Simulation summary

Calculations on a nanosheet of Ge<sub>2</sub>Sb<sub>3</sub>ScTe<sub>8</sub> in Cm, No. 8 (2-layer-thick film) with rVV10 (remark: doubtful) yield a work function φ of 4.7 eV.
Calculations on the (010) surface of RbCO2 in Pbam (11.3 Å film) with LDA (remark: doubtful: it includes the strain energy of another functional's geometry) yield a surface formation energy of 1.5 J m⁻².
Calculations on a bismuth atom occupying a silicon lattice site in Cu<sub>2</sub>S<sub>3</sub>Si in Cmc2<sub>1</sub>, No. 36 (1 out of 6) with SevenNet-l3i5+D3(BJ) (machine-learned potential) yield a substitution energy of 1.9 eV.
Calculations on a tantalum atom occupying a tungsten lattice site in tungsten aluminum oxide WAlO<sub>4</sub> in Cmmm, No. 65 (1 out of 4) with GGA-PBEsol (remark: doubtful: the cell's symmetry or starting geometry may have kept it from a lower structure) yield a N(E) within ~0.4 eV of E<sub>F</sub> of 0.209 states/eV per atom.